Formula & Space group & Case & measured & Method & Remark & Result \\
\hline
silver subfluoride (Ag$_2$F) & - & (11$\bar{2}$0) surface, 5.9 Å film & - & DFT (PBEsol) & - & surface energy 0.81 J/m² \\
Lu$_2$CdS$_4$ & #141 & neutral point defect $\mathrm{S_{Cd}}$, 28-atom cell, from the pure elements & - & PET-MAD-S 1.6 (machine-learned potential) & - & formation energy 3.63 eV \\
AuBiTe$_4$(100) & #10 & 5.9 Å film & - & DFT (PBE) & doubtful: it includes the strain energy of another functional's geometry & surface energy 0.29 J/m² \\
Hf3TaWC5 & Imm2 & - & - & DFT (PBE) & - & density of states within about 0.4 eV of the Fermi level 0.285 states/eV per atom \\
GaAs(110) & - & 16.3 Å film & surface energy = 0.86 J/m² (zinc-blende, (110) face) & PET-MAD-S 1.6 (machine-learned potential) & - & surface energy 0.66 J/m² \\
MgSiO$_3$(001) & #12 & 11.1 Å film & - & DFT (PBE) & - & surface energy 1.44 J/m² \\
MoP2 & Cmc21 & (010) surface, 11.2 Å film & - & DFT (PBE) & - & surface energy 1.29 J/m² \\
Ga$_2$Te$_2$S & #9 & - & - & PET-OMAD-S (machine-learned potential) & - & volume 28.3 Å³ per atom \\
NbCrN(100) & #129 & 6.0 Å film & - & DFT (PBEsol) & - & mean distance to the nearest neighbour 1.990 Å; distance between the film's outermost nuclei 4.609 Å; shortest distance between two atoms 1.905 Å \\
CrI$_2$Cl & - & freestanding sheet & - & WC & - & largest spin moment on one atom 2.781 μB \\
PbS & - & neutral point defect $\mathrm{Vac_{S}}$ in a sheet, 36-atom cell & - & DFT (LDA) & doubtful & ionization energy 3.79 eV \\
ordered Zr$_{0.5}$Ti$_{0.5}$SiN$_2$O & #1 & - & - & MACE-MPA-0+D3(BJ) (machine-learned potential) & doubtful: the cell and its end members may not have kept one structure & energy of mixing from TiSiN2O and ZrSiN2O in the Cc structure 4.308 meV/atom \\
TiVRuC & P-3m1 & - & - & DFT (PBEsol) & - & lattice constant a 2.887 Å; lattice constant c 12.95 Å \\
TiPd$_2$PtSi$_3$Ge & #6 & - & - & PET-OMAD-S (machine-learned potential) & doubtful: the cell and its end members may not have kept one structure & energy of mixing from TiPt3Si3Ge and TiPd3Si3Ge in the Pm structure 13.79 meV/atom \\
In2AlNSb2 & P3m1 & (11-20) surface, 6.2 Å film & - & optB88-vdW & - & electron affinity 4.61 eV \\
ordered In$_{1.5}$Ga$_{0.5}$O$_3$ & #146 & point defect $\mathrm{Al_{Ga}}$, 1 in 4 & - & DFT (PBE) & - & lattice constant a 5.439 Å; lattice constant c 14.40 Å; mean distance from the doped site to its 6 nearest neighbours 1.983 Å; change in volume per atom -0.887 % \\